Computed values

Compound & System & Functional & Remark & Result \\
\hline
α-cristobalite SiO₂(101) surface with a single-silanol density of 4.9 nm⁻² & reaction O-Ni(iPr-amd)* + H2S → O-Ni(SH)* + HiPr-amd (co-reactant's ligand exchange; following O-H* + Ni(iPr-amd)2 → O-Ni(iPr-amd)* + HiPr-amd; the grafted Ni is bonded to one O and one OH of the surface; iPr-amd = N,N'-diisopropylacetamidinato), 1.63 nm² simulation cell & r²SCAN+rVV10 & the reference surface isn't in its lowest form; the reference surface relaxed to a lower form & difference in zero-point energy between the transition state and the adsorbed state -0.09 eV; difference in zero-point energy between the transition state and the separated reactants 0.01 eV; ZPE(adsorbed state before reaction) − ZPE(separated reactants) 0.11 eV; ZPE contribution to the overall reaction energy, with reactants and products both at infinite separation 0.17 eV \\
β-Si3N4(0001) with 6.0 NH2 and 6.0 NH per nm² & etch step (*N)2(*NH)Si(OH) + H2O(g) + H2O(g) → (*N)(*NH)Si(OH)2 + *NH + H2O(g) (H2O breaking the Si-N back bond (to *N), with a second H2O as the proton's relay), 1.50 nm² cell & r²SCAN+rVV10 & - & change in zero-point energy from the adsorbed reactant to the transition state 0.02 eV; zero-point correction to the barrier measured from the separated reactants 0.22 eV; E_coads(with ZPE) − E_coads(without ZPE) for both molecules before reaction 0.20 eV; zero-point vibrational energy (ZPVE) correction to the reaction energy, with reactants and products at infinite separation 0.12 eV \\
hydrogen-covered Si(001) with a (2×1) reconstruction & reaction Ga(CH3)3(g) + H* → Ga(CH3)2* + CH4(g) (exchange with a surface group; the two bonds swap partners) at a surface Ge atom next to Si, computational cell spanning 2.36 nm^2 & r²SCAN+rVV10 & - & ZPE(TS) − ZPE(adsorbed reactants) -0.01 eV; zero-point vibrational energy (ZPVE) correction to the transition state energy with respect to the isolated reactants 0.02 eV; change in zero-point energy upon adsorption, before any reaction 0.02 eV; ΔE_ZPE of reaction, separated products minus separated reactants 0.08 eV \\